Calculations on AlCdSbSe in R3m with evGW0@r2SCAN yield a theoretical band gap of 1.5 eV.

Calculations on AgAuO4Sr2 in C2/m with HSE06 yield a theoretical band gap of 2.8 eV.

With HSE06, we obtain for LuScIn2N4 in R-3m a theoretical band gap of 2.9 eV.

With PBEsol, we obtain for Br6Na2SnSr in R3 (keeping the Na2CaSnBr6 lattice) a theoretical band gap of 3.3 eV.

With HSE06, we obtain for O6SeSnSr in P312 (keeping the SrSnTeO6 lattice) a theoretical band gap of 3.7 eV.

Calculations on AISe in R-3m ([1-100] axis strained by +1.5%, remaining dimensions unchanged) with r2SCAN+rVV10 yield a theoretical band gap of 0.0 eV. In experiments on unstrained AgInSe2 (chalcopyrite, I-42d), the band gap is 1.24 eV (direct).

Calculations on F2Rb in I4/mmm with AM05 yield a theoretical band gap of 0.0 eV.

Calculations on ordered In0.4Ga0.6P in I-4m2 (keeping the In2Ga3As5 lattice) with HISS+SOC yield a theoretical band gap of 1.5 eV. Measurements on In0.4Ga0.6P (alloy, F-43m) find an optical gap of 1.85 eV (approximate, 3.5-4 nm film made by ion implantation on GaP(111), optical absorption).

Calculations on InAlPSb in Pmm2 (-3% biaxial strain in the (001) plane) with r2SCAN0 yield a theoretical band gap of 1.6 eV.

With HSE06, we obtain for CoAl2 in Cmcm a theoretical band gap of 0.0 eV.

Calculations on Ba6S2Se3Te in C2/m ((001) in-plane biaxial strain of -3%, no out-of-plane cell relaxation) with HSE06 yield a theoretical band gap of 2.5 eV.

Calculations on Bi4Cl4OSSe2 in Cm (+3% [001] uniaxial strain) with MS-PBEl yield a theoretical band gap of 1.7 eV.